Computed values

| Crystal | Space group | System | Method | Remark | Result | measured |
|---|---|---|---|---|---|---|
| ZnNi(CN)4 | I-4m2 | - | r2SCAN, of the electrons alone, at long wavelengths | - | refractive index 1.675; birefringence 0.295 | - |
| CoMoN2 | P63/mmc | - | r2SCAN meta-GGA | - | net magnetic moment 0.00 μB/atom | - |
| Ba4Ti3SnO12 | Cm | - | r2SCAN+rVV10, harmonic | - | lowest optical phonon at Γ (negative if imaginary) by r2SCAN 68 cm⁻¹; highest phonon at Γ without the LO shift by r2SCAN 773 cm⁻¹; lowest phonon among the waves that double the cell (negative if imaginary) by r2SCAN 41 cm⁻¹; most imaginary phonon (negative, or 0 if there is none) by r2SCAN 0 cm⁻¹; top of the phonon spectrum by r2SCAN 773 cm⁻¹; mean phonon frequency by r2SCAN 312 cm⁻¹ | - |
| La4YAcIn2 | I4/mmm | - | GGA-PBEsol | - | volume 31.1 Å³/atom | - |
| Mg5Ga3 | P-31m | - | r2SCAN, for the best-conducting or the mean polarisation | - | energy of the lowest plasmon for the best-conducting or the mean polarisation 12.52 eV | - |
| TlAgCdSe2 | P3m1 | - | r2SCAN+rVV10 | - | net magnetic moment 0.00 μB/atom | - |
| BaZn13 | Fm-3c | - | r2SCAN meta-GGA | - | formation energy -0.22 eV/atom | - |
| Ag2Cd | Cmcm | - | PBEsol with the coupling to phonons | - | Sommerfeld coefficient γ 2.27 mJ/(mol K²) | - |
| hexagonal La2O2S | - | - | r2SCAN with independent particles and G0W0's gap, where absorption reaches 1 per μm | by direct transitions alone, 0.89 eV above the indirect gap | photon energy at which absorption reaches 1 per μm 5.59 eV | - |
| NaCrSe2 | R-3m | - | r2SCAN+rVV10 | - | formation energy -1.10 eV/atom | - |
| O3-NaRhO2 | - | - | r2SCAN meta-GGA | - | density 6.10 g/cm³; energy above competing phases -79 meV/atom; cohesive energy 4.40 eV/atom | - |
| L21 Ru2TiSi | - | - | r2SCAN, fully quasi-harmonic | - | mean linear thermal expansion at 300 K in the full quasi-harmonic approximation by r2SCAN 6.7 10⁻⁶/K | - |
| CsScPt4P2 | P4/mmm | - | r2SCAN+rVV10 | - | density 9.74 g/cm³; energy above competing phases 343 meV/atom; cohesive energy 5.17 eV/atom; states at Fermi level 0.68 per eV per atom | - |
| InSnCl3 | R-3 | - | r2SCAN+rVV10 | - | calculated band gap 2.86 eV | - |
| TlBrF4 | P2_1/c | - | r2SCAN+rVV10 | - | formation energy -1.47 eV/atom | - |
| BS2 | Cm | - | r2SCANh | - | net magnetic moment 0.00 μB/atom | - |
| LiAl2Se3I | Cm | - | GGA-PBEsol | - | volume 26.2 Å³/atom | - |
| Mg9Se8I2 | P-4m2 | - | r2SCAN+rVV10 | - | lowest optical vibration at Γ 21 cm⁻¹; highest vibration at Γ, with the longitudinal shift 342 cm⁻¹; least principal static permittivity 5.78 | - |
| CaSiN2 | Pca2_1 | - | r2SCAN+rVV10 | - | density 3.32 g/cm³; energy above competing phases 5 meV/atom; cohesive energy 5.65 eV/atom | - |
| Li3NbS4 | I-42m | - | r2SCAN meta-GGA | - | density 2.31 g/cm³; cohesive energy 4.21 eV/atom | Li3NbS4 (rock salt): density = 2.92 g/cm³ (powder, mechanochemically prepared, may contain amorphous phase, gas pycnometry) |
| CaLaRu4B4 | P4/mmm | - | r2SCAN+rVV10 | - | formation energy -0.45 eV/atom | - |
| AlOBr | Pmmn | gap: HSE06 | the Bethe-Salpeter equation (on r2SCAN's bands, from HSE06's gap) | - | photon energy of the first bright exciton (counted from HSE06's gap) 5.41 eV | - |
| KScMo2O8 | P-3m1 | - | r2SCAN meta-GGA | - | density 3.22 g/cm³; energy above competing phases -12 meV/atom; cohesive energy 5.82 eV/atom | density = 3.22 g/cm³ (directly measured density) |
| CuAsP | P2_1/c | - | r2SCAN meta-GGA | - | calculated band gap 0.79 eV | - |
| Hg2NBr | P63/mmc | - | HSE06 hybrid DFT | - | calculated band gap 2.15 eV | - |
| Co3Sn3H | P-6m2 | - | r2SCAN meta-GGA | - | volume 14.9 Å³/atom | - |
| SrTl2Pb | P4/mmm | - | r2SCAN meta-GGA | - | density 9.52 g/cm³; energy above competing phases 22 meV/atom; cohesive energy 2.55 eV/atom; states at Fermi level 0.55 per eV per atom | - |
| La3MgS4 | Pm-3m | - | r2SCAN+rVV10 | - | net magnetic moment 0.00 μB/atom | - |
| BaNb2O5 | I-4m2 | - | r2SCAN meta-GGA | - | density 6.48 g/cm³; cohesive energy 6.61 eV/atom; states at Fermi level 0.207 per eV per atom | - |
| TlAcTe2 | R-3m | - | r2SCAN+rVV10 | - | formation energy -1.33 eV/atom | - |
| AlOs(CN)5 | Imm2 | - | r2SCAN+rVV10 | - | static dielectric constant 4.3 | - |
| SrThBr6 | Pmma | - | r2SCAN meta-GGA | - | electronic permittivity 4.15 | - |